Calculated properties

## rock-salt BaTe [Fm-3m]
r²SCAN results
bulk modulus K: 31 GPa
experiment: bulk modulus 35.8 GPa

## TaMnCo2 [Fm-3m], (110) surface, 8.3 Å film
HSE results
average DOS within approximately ±0.2 eV of the Fermi level: 0.242 states/eV per atom
degree of spin polarisation around E_F: 53.72 %
largest atomic spin magnetic moment: 4.125 μ_B

## BaMgAg [Pnma, orthorhombic], In(Mg) center, substitution level 1/8
HSE results
energy of substitution: -0.61 eV

## Hf3TiN4 [C2/m], O substituting for N (site 1 of 5), 1 in 24
WC results
average DOS within approximately ±0.4 eV of the Fermi level: 0.361 states/eV per atom

## vanadium dioxide(R), Lu(V) center, substitution level 1/8
r²SCAN results
energy of substitution: -1.78 eV

## ScPo (scandium polonide) [P63/mmc, hexagonal]
r2SCAN+D3(BJ) results
remark: doubtful
average v_F: 2.911 10⁵ m/s

## MgZn2HgSeTe3 [Pm]
HSE results
remark: doubtful: it includes the strain energy of another functional's geometry
mixing enthalpy with respect to Pmm2 MgZn3SeTe3 and Pmm2 MgHg3SeTe3: 3.802 meV per atom

## Mg3Ga2SnO8 [Cm, monoclinic], V(Ga)⁰ center (site 2 of 2), calculated in a cell of 28 atoms
mBEEF results
calculated width of the largest electronic gap close to E_F: 2.122 eV
calculated highest occupied to lowest unoccupied eigenvalue gap: 0.341 eV

## Mn4Co5Ga [P4/mmm, tetragonal], Si(Ga) center, substitution level 1/4
GGA-PBEsol results
unit cell dimension a: 2.821 angstrom
unit-cell edge length c: 13.96 angstrom
⟨d⟩ from the doped site to its 8 NNs: 2.403 angstrom
change in cell volume per atom: -0.396 %

## HfW2O8 (hafnium tungstate) [P-3m1, trigonal], two-dimensional structure, 2-layer slab
HISS results
calculated minimum vertical band gap: 6.215 eV

## InGa2P3 [P3m1, trigonal], V(Ga)⁰ center (site 3 of 4), calculated in a cell of 36 atoms
HSE results
remark: doubtful
calculated width of the largest electronic gap close to E_F: 0.771 eV
total spin moment m_s of the cell: 0.500 μ_B
largest atomic spin magnetic moment: 0.065 μ_B

## PdNiIn4 [Fmmm, orthorhombic], Ni(i)⁰ center, 24-site supercell, all Δμ = 0 relative to the elemental phases
r2SCAN+rVV10 results
remark: doubtful: it includes the strain energy of another functional's geometry
energy of formation: 0.15 eV

## NpSe3 [P21/m, monoclinic]
rVV10+SOC results
net magnetic moment μ: 0.69 μB per atom

## AlB2-type vanadium diboride, Lu(V) center, substitution level 1/8
r²SCAN results
average DOS within approximately ±0.4 eV of the Fermi level: 0.368 states/eV per atom

## La8Ag2Al [C2/m], (110) surface, 9.8 Å film
GGA-PBEsol results
E_vac − E_F: 2.82 eV

## CoGa2 [Cmcm, orthorhombic]
r²SCAN results
unit cell dimension a: 3.719 angstrom
length of lattice vector b: 12.57 angstrom
unit-cell edge length c: 10.36 angstrom
ρ: 8.168 g/cc
avg. NN distance r_NN: 2.434 angstrom
minimum nearest-neighbour distance: 2.351 angstrom

## Ti2GaC MAX phase [P63/mmc], (11-20) surface, 6.1 Å film
GGA-PBEsol results
surface energy: 2.58 J m-2

## ScSb3Se6 [P1, triclinic], V(Se)⁰ center (site 2 of 6), 30-site supercell, all Δμ = 0 relative to the elemental phases
DFT-LDA results
remark: doubtful: it includes the strain energy of another functional's geometry
energy of formation: 2.10 eV

## W4Mo4Cr [Fmmm], (010) surface, 14.0 Å film
r²SCAN results
avg. NN distance r_NN: 2.589 angstrom
slab thickness d between the centres of the outermost atoms: 12.31 angstrom
minimum nearest-neighbour distance: 2.329 angstrom

## W2Mo3S2Se8 [Cm]
r2SCAN+D3(BJ)-ATM results
hole effective mass (harmonic mean over directions): 0.872 mₑ

## ordered In0.6Ga0.4Sb [I-4m2, tetragonal]
GGA-PBEsol results
G_Hill: 23.24 GPa
E_Hill: 59.59 GPa
elastic stiffness constant C11: 79.79 GPa
elastic stiffness constant C12: 21.73 GPa
elastic stiffness constant C13: 34.98 GPa
elastic stiffness constant C33: 67.37 GPa

## ordered Cs0.5Rb0.5LaO2(11-20) [P-6m2, hexagonal], 5.6-Å-thick slab
HSEsol results
ionization energy: 3.11 eV

## Mg6SSe5 [P31m, trigonal]
HSE results
calculated E_g: 3.78 eV

## Rh3Ni2 [I4/mmm, tetragonal], Au(Rh) center (next to 4 Ni and 8 Rh), substitution level 1/15
GGA-PBEsol results
average DOS within approximately ±0.4 eV of the Fermi level: 1.716 states/eV per atom

## CaMg6Y2 [P6/mmm, hexagonal]
HSE results
average DOS within approximately ±0.2 eV of the Fermi level: 0.698 states/eV per atom

## Ag2CrO2 [P-3m1], (10-10) surface, 5.0 Å film
r²SCAN results
avg. NN distance r_NN: 2.019 angstrom
slab thickness d between the centres of the outermost atoms: 4.177 angstrom
minimum nearest-neighbour distance: 1.872 angstrom

## CdTe (cadmium telluride) [Pbca, orthorhombic], (001) surface plane, 8.0-Å-thick slab
GGA-PBEsol results
surface energy: 0.26 J m-2

## ScZr5Zn4 [P4/mmm, tetragonal], Ga(Zn) center (site 1 of 2), substitution level 1/16
GGA-PBEsol results
remark: doubtful: it relaxed to a cell whose proportions differ from the given one's by over 8%
energy of substitution: -0.71 eV

## MoCr2 [Fd-3m], V substituting for Cr, 1 in 16
r²SCAN results
average DOS within approximately ±0.4 eV of the Fermi level: 1.223 states/eV per atom

## Ir3Rh(100) [I4/mmm, tetragonal], 9.5-Å-thick slab
HISS results
E_vac − E_F: 5.83 eV

## Ni2Ge (dinickel germanide) [P63/mmc, hexagonal], Al(Ni) center (14-fold site), x_Al = 4.17%
r²SCAN results
unit cell dimension a: 3.997 angstrom
unit-cell edge length c: 5.038 angstrom
⟨d⟩ from the doped site to its 14 NNs: 2.617 angstrom
change in cell volume per atom: 0.972 %

## Ti5MoC6(010) [C2/m, monoclinic], 4.6-Å-thick slab
WC results
average DOS within approximately ±0.2 eV of the Fermi level: 0.575 states/eV per atom